| formula | system | theory | remark | result |
|---|---|---|---|---|
| an O vacancy near the interface of Al2O3 on In0.5Ga0.5As(110) | 4.2 Å into the amorphous Al2O3 from interface 2, the lower (110) face of In0.5Ga0.5As against Al2O3, at a site bonded to 3 Al | HISS | one site in one model; includes a wider rearrangement of the stack; a lower structure may be missing; the same calculation in HSE06 missed its lab check | energy of the +2/0 transition level relative to the valence-band edge of In0.5Ga0.5As 0.80 eV |
| P-vacancy defect near the interface of a pseudomorphically strained In0.5Ga0.5As epilayer on InP(001) | 2.3 Å into the InP from interface 1, site bonded to 4 In | TASK | one site in one model; the same calculation in HSE06 missed its lab check | energy of the +1/-1 transition level relative to the valence-band edge of In0.5Ga0.5As 0.46 eV |